First-principles data

Ba4MgAg2 in P63/mmc, Au substituting for Ag, 1 in 12; r2SCAN; lattice constant a 6.021 Å; lattice constant c 17.85 Å; mean distance from the doped site to its 11 nearest neighbours 3.699 Å; change in volume per atom -0.436 %
Al2B4N5As in No. 146; HSE06; lattice constant a 4.977 Å; lattice constant c 15.13 Å